Calculated properties

formula & symmetry & system & functional & result & lab value \\
\hline
hexagonal zirconium niobium silicide ZrNbSi & P-62m, no. 189 & - & r²SCAN & maximum on-site magnetic moment 0.11 μ_B; saturation magnetization 0.04 T; absolute spin polarisation at the Fermi level 17 % & - \\
K2Hg(NO3)4 & P-421c & no spin & r2SCANh & ΔE$_{f}$ -0.66 eV atom⁻¹ & - \\
orthorhombic Sr-Hg compound SrHg$_{2}$ & Imma, no. 74 & - & derived from the RPA on formation and cohesion (on PBEsol's orbitals) & E$_{form}$(RPA) of the compound, normalized to one Hg atom -0.80 eV & - \\
cubic Th-Pt-Bi compound Th$_{3}$Pt$_{3}$Bi$_{4}$ & I-43d, no. 220 & - & PBE & calculated band gap 0.54 eV & - \\
CsIF & I4/mmm & - & r²SCAN & mean atomic volume 34.5 Å3/atom & - \\
cubic Ru-Pd-Al compound RuPdAl$_{2}$ & Fm-3m, no. 225 & - & r²SCAN & ρ$_{calc}$ 8.02 g/cc; cohesive energy per atom 5.24 eV atom⁻¹; Fermi-level density of states 0.36 per eV per atom & - \\
orthorhombic Gd-Au compound GdAu$_{3}$ & Pmmn, no. 59 & - & r²SCAN & mean atomic volume 20.3 Å3/atom & - \\
trigonal CsY(SO$_{4}$)$_{2}$ & P-3, no. 147 & - & HSE06 & mean atomic volume 18.6 Å3/atom & - \\
La2CI2 & P-3m1 & - & PBE & ΔE$_{f}$ -0.89 eV atom⁻¹ & - \\
Na4LiF5 & R-3m & - & PBE & mean atomic volume 12.1 Å3/atom & - \\
hexagonal Zr-Re-Ru compound Zr$_{2}$Re$_{3}$Ru & P6$_{3}$/mmc, no. 194 & - & PBE & shear modulus G 69.6 GPa; modulus of elasticity in tension 191 GPa & - \\
GdAsSe & P4/nmm & - & r²SCAN & net spin moment 0.00 μB per atom & - \\
tetragonal vanadium molybdenum silicide V$_{2}$MoSi & P4$_{2}$/mmc, no. 131 & - & r²SCAN & ρ$_{calc}$ 6.99 g/cc; formation energy ΔE$_{cp}$ relative to the most competing phases 22 meV atom⁻¹; cohesive energy per atom 5.40 eV atom⁻¹; Fermi-level density of states 0.46 per eV per atom & - \\
hexagonal U-Cu-Ga compound UCuGa & P6$_{3}$/mmc, no. 194 & - & r²SCAN & ΔE$_{f}$ -0.23 eV atom⁻¹ & - \\
Cs2NaAcCl6 & Fm-3m & - & r2SCAN+rVV10 & ρ$_{calc}$ 3.58 g/cc; formation energy ΔE$_{cp}$ relative to the most competing phases 49 meV atom⁻¹; cohesive energy per atom 3.96 eV atom⁻¹ & - \\
tetragonal niobium nitride Nb$_{4}$N$_{5}$ & I4/m, no. 87 & - & PBE & shear modulus G 164 GPa; modulus of elasticity in tension 409 GPa & - \\
Pb2Cu(BO3)2 & C2/m & - & r2SCAN+rVV10 & ΔE$_{f}$ -1.84 eV atom⁻¹ & - \\
tetragonal Rb$_{2}$PoCl$_{6}$ & P4$_{2}$/m, no. 84 & - & r2SCAN+rVV10 & net spin moment 0.00 μB per atom & - \\
SnBr2 & Pnma & - & HSE06 & calculated lowest direct bandgap 3.10 eV & band gap 3.4 eV \\
ZrNiAl-type LaPtSn & - & - & r²SCAN & ρ$_{calc}$ 10.48 g/cc; formation energy ΔE$_{cp}$ relative to the most competing phases -69 meV atom⁻¹; cohesive energy per atom 5.45 eV atom⁻¹; Fermi-level density of states 0.27 per eV per atom & - \\
MgSiO3 & Pnma & - & PBE & bulk modulus K 229 GPa & bulk modulus 254 GPa (perovskite, K' fixed at 4, high-pressure X-ray diffraction) \\
K2SiTe3 & C2/m & - & HSE06 & calculated lowest direct bandgap 1.65 eV & - \\
orthorhombic cesium phosphide Cs$_{3}$P$_{11}$ & Pbcn, no. 60 & - & HSE06 & mean atomic volume 34.4 Å3/atom & - \\
orthorhombic sodium actinium technetium oxide NaAcTc$_{2}$O$_{6}$ & Pmn2$_{1}$, no. 31 & - & r2SCAN+rVV10 & mean atomic volume 12.2 Å3/atom & - \\